Calculated properties

## L11 PdPt(11-20) surface [R-3m], 8.4 Å thin film
DFT (r2SCAN) results
remark: doubtful: it includes the strain energy of another functional's geometry
E_surf: 2.02 J/m2

## Sr2HfSnO6 [I4/m], (100) surface, 5.8 Å film
DFT (PBEsol) results
remark: doubtful: it includes the strain energy of another functional's geometry
E_surf: 1.17 J/m2